DFT results

According to r2SCAN+U, K3V2Br2F5 in I4/mmm has an energy separation to the next valence band of the same spin of 0.00 eV.
According to r2SCAN+U, Sr4Fe4O11 in Cmmm has an energy separation to the next valence band of the same spin of 0.00 eV.